First-principles data

a reorganized amorphous SiO$_2$ surface with OH termination after HF adsorption to a coverage of 2.8 nm⁻² (cell area 1.45 nm²) was studied in r2SCAN+rVV10 (remark: a rebuilt layer, which a real surface needn't reach; one patch of a glass that a learned potential made), where its ⟨q$_{Bader}$⟩ after modification, surface O coordinated by 1 added H equals -1.34 e.